r2SCAN+rVV10 run on Ir(111) surface with a 1/4 ML (2×2) oxygen overlayer in fcc hollow sites, surface Ir atom (bonded to 9 Ir, and to N of the adsorbate; 1.1 Å below the adsorbate-free surface's top heavy atom) beside reacted SiH(NMe2)3 (rearranged), areal coverage of 0.98 per square nanometer (remark: other products may be lower) finished: shortest Ir–Ir bond = 2.68 Å, longest Ir–Ir bond length = 2.76 Å, r(Ir_surf–N_ads) = 2.36 Å